Crystal, Case, Method, Remark, Indium-115 quadrupolar coupling C_Q [MHz], Electric field gradient asymmetry parameter
amorphous InGaZnO4 (cooled at 3 K/ps), "In atom (bonded to 4 O at 2.02 to 2.18 Å), defect-free, quenched sample 2", r²SCAN, "such values missed their lab check, which had only other elements; a learned potential made the glass", -408, 0.25